We ran B2GP-PLYP-D3(BJ)//ωB97X-D3(BJ) on the gas-phase dissociative ionization e⁻ + ZrClBr3 → ZrClBr2 + Br⁺ + 2 e⁻ (remark: not checked against measurements) and found that its thermochemical threshold at 0 K is 15.99 eV.
We ran PBE0-D3(BJ)//ωB97X-D3(BJ) on the gas-phase reaction e + Ba(OH)2 → OH⁺ + Ba(OH) + 2e (remark: not checked against measurements) and found that its thermochemical threshold at 0 K is 17.29 eV.
We ran ωB97M-V//ωB97X-D3(BJ) on the gas-phase EI fragmentation CF3O + e⁻ → [CF3]⁺ + O + 2e⁻ (parent molecule: trifluoromethoxy radical) (remark: not checked against measurements) and found that its thermochemical threshold at 0 K is 13.20 eV.
When the gas-phase EI fragmentation OsF3 + e⁻ → [OsF2]⁺ + F + 2e⁻ is calculated with CCSD(T)//ωB97X-D3(BJ) (remark: not checked against measurements), the thermochemical threshold at 0 K is 13.50 eV.
We ran B2GP-PLYP-D3(BJ)//ωB97X-D3(BJ) on the gas-phase reaction e + CHCl2Br → CCl2Br + H⁺ + 2e (remark: this method's mean absolute error is over its lab check's limit) and found that its thermochemical threshold at 0 K is 17.44 eV.
We ran r²SCAN-D4//ωB97X-D3(BJ) on the gas-phase EI fragmentation NbI5 + e⁻ → [NbI4]⁺ + I + 2e⁻ (remark: not checked against measurements) and found that its thermochemical threshold at 0 K is 8.45 eV.
We ran ωB97M-V//ωB97X-D3(BJ) on ion-pair dissociation of gaseous PdCl into Pd⁺ and Cl⁻ by electron impact (remark: not checked against measurements) and found that its thermochemical threshold at 0 K is 7.50 eV.
When the gas-phase EI fragmentation NbF2Cl2 + e⁻ → [NbF2Cl]⁺ + Cl + 2e⁻ is calculated with B2GP-PLYP-D3(BJ)//ωB97X-D3(BJ) (remark: not checked against measurements), the thermochemical threshold at 0 K is 12.40 eV.
We ran ωB97M-V//ωB97X-D3(BJ) on the gas-phase dissociative electron attachment e⁻ + Zr(vinyl)(OMe)3 → Zr(OMe)3 + C2H3⁻ (remark: not checked against measurements) and found that its thermochemical threshold at 0 K is 2.74 eV.
When the reaction RuH2(CO)2(g) + e⁻ → RuH2(CO)⁻(g) + CO(g) is calculated with PBE0-D3(BJ)//ωB97X-D3(BJ) (remark: not checked against measurements), the thermochemical threshold at 0 K is 0.80 eV.
When the electron-induced heterolytic cleavage MoOF3 → MoF3⁺ + O⁻ in the gas phase is calculated with B2GP-PLYP-D3(BJ)//ωB97X-D3(BJ) (remark: not checked against measurements), the thermochemical threshold at 0 K is 14.31 eV.
When the gas-phase dissociative ionization e⁻ + SiMe2(OEt) → SiMe2 + OEt⁺ (rearranged) + 2 e⁻ is calculated with ωB97M-V//ωB97X-D3(BJ) (remark: not checked against measurements), the thermochemical threshold at 0 K is 9.85 eV.
When the gas-phase dissociative electron attachment e⁻ + BCl2(OEt) → BCl(OEt)⁻ (as loosely held pieces) + Cl is calculated with B2GP-PLYP-D3(BJ)//ωB97X-D3(BJ) (remark: not checked against measurements), the thermochemical threshold at 0 K is 4.01 eV.
We ran CCSD(T)//ωB97X-D3(BJ) on dissociative electron attachment to gas-phase CHBr2 yielding Br⁻ and CHBr (remark: not checked against measurements; a ground state's spin is unsure; spin-contaminated) and found that its thermochemical threshold at 0 K is -0.32 eV.
We ran B2GP-PLYP-D3(BJ)//ωB97X-D3(BJ) on the gas-phase dissociative electron attachment e⁻ + BCl2(NHMe) → BCl(NHMe) + Cl⁻ (remark: not checked against measurements) and found that its thermochemical threshold at 0 K is 1.61 eV.
We ran PBE0-D3(BJ)//ωB97X-D3(BJ) on the gas-phase dissociative electron attachment e⁻ + PdH(acac) → Pd(acac) + H⁻ (acac: acetylacetonato) (remark: not checked against measurements) and found that its thermochemical threshold at 0 K is 1.57 eV.
When the gas-phase dissociative ionization e⁻ + SiMe2(CF3) → SiMe(CF3) + CH3⁺ + 2 e⁻ is calculated with CCSD(T)//ωB97X-D3(BJ) (remark: not checked against measurements), the thermochemical threshold at 0 K is 12.47 eV.
When the gas-phase dissociative electron attachment e⁻ + GaMe(OH) → Ga(OH) + CH3⁻ is calculated with ωB97M-V//ωB97X-D3(BJ) (remark: not checked against measurements), the thermochemical threshold at 0 K is 0.80 eV.
We ran B2GP-PLYP-D3(BJ)//ωB97X-D3(BJ) on the gas-phase EI fragmentation ReOCl3 + e⁻ → [ReCl3]⁺ + O + 2e⁻ (remark: not checked against measurements) and found that its thermochemical threshold at 0 K is 14.73 eV.
We ran r²SCAN-D4//ωB97X-D3(BJ) on dissociative electron attachment to gas-phase PtI4 yielding I⁻ and PtI3 (remark: not checked against measurements) and found that its thermochemical threshold at 0 K is -1.64 eV.
When dissociative electron attachment to gas-phase SeO2F yielding O⁻ and SeOF is calculated with r²SCAN-D4//ωB97X-D3(BJ) (remark: not checked against measurements), the thermochemical threshold at 0 K is 1.23 eV.
When the gas-phase dissociative ionization e⁻ + SiMeF → SiF + CH3⁺ + 2 e⁻ is calculated with ωB97M-V//ωB97X-D3(BJ) (remark: not checked against measurements), the thermochemical threshold at 0 K is 13.02 eV.
We ran PBE0-D3(BJ)//ωB97X-D3(BJ) on dissociative ionization of gaseous OsF by electron impact to give Os + F⁺ + 2 e⁻ (remark: not checked against measurements; includes a large, rough spin-orbit shift) and found that its thermochemical threshold at 0 K is 21.87 eV.
We ran r²SCAN-D4//ωB97X-D3(BJ) on the gas-phase dissociative ionization e⁻ + Zr(MeCp)2 → Zr(MeCp)⁺ + MeCp + 2 e⁻ (remark: not checked against measurements) and found that its thermochemical threshold at 0 K is 9.87 eV.
When the gas-phase dissociative electron attachment e⁻ + Se(SiMe3) → Se + SiMe3⁻ is calculated with r²SCAN-D4//ωB97X-D3(BJ) (remark: not checked against measurements), the thermochemical threshold at 0 K is 2.75 eV.
When the gas-phase dissociative ionization e⁻ + SiH2(nBu) → SiH2⁺ + nBu + 2 e⁻ is calculated with ωB97M-V//ωB97X-D3(BJ) (remark: not checked against measurements), the thermochemical threshold at 0 K is 11.55 eV.
When the gas-phase EI fragmentation WFCl2 + e⁻ → [WFCl]⁺ + Cl + 2e⁻ is calculated with r²SCAN-D4//ωB97X-D3(BJ) (remark: not checked against measurements), the thermochemical threshold at 0 K is 12.52 eV.
When the gas-phase dissociative electron attachment e⁻ + TeO(OH) → Te(OH)⁻ + O is calculated with r²SCAN-D4//ωB97X-D3(BJ) (remark: not checked against measurements), the thermochemical threshold at 0 K is 2.31 eV.
When the gas-phase dissociative ionization e⁻ + ZrF4(OMe2) → ZrF3(OMe2) + F⁺ + 2 e⁻ is calculated with ωB97M-V//ωB97X-D3(BJ) (remark: not checked against measurements), the thermochemical threshold at 0 K is 24.21 eV.
When the dissociative attachment process e + MoO2Cl(NH2) → Cl + MoO2(NH2)⁻ in the gas phase is calculated with PBE0-D3(BJ)//ωB97X-D3(BJ) (remark: not checked against measurements), the thermochemical threshold at 0 K is 2.80 eV.
When the gas-phase dissociative ionization e⁻ + Cu(OiPr) → Cu⁺ + OiPr + 2 e⁻ is calculated with PBE0-D3(BJ)//ωB97X-D3(BJ) (remark: not checked against measurements), the thermochemical threshold at 0 K is 10.40 eV.
We ran B2GP-PLYP-D3(BJ)//ωB97X-D3(BJ) on the gas-phase ion-pair formation e⁻ + SeO2Br2 → SeO2Br⁺ (rearranged) + Br⁻ + e⁻ (remark: not checked against measurements) and found that its thermochemical threshold at 0 K is 7.17 eV.